With PBEsol ΔSCF on r2SCAN+rVV10 geometries, we obtain for a surface Pt atom (bonded to H and 9 Pt, and to C of the adsorbate; 0.2 Å above the adsorbate-free surface's top heavy atom) beside reacted dicobalt hexacarbonyl tert-butylacetylene (split into C12H9Co2O6 (on Pt) and H (on Pt)) on bare Pt(111) (coverage 0.94 per nm²) (remark: its lab check passed, but had no case like this; other products may be lower) a Pt 4f7/2 binding energy (referenced to the Fermi level, calibrated to one measured line) of 71.28 eV and a ΔBE(Pt 4f7/2) vs. the substrate peak of 0.22 eV.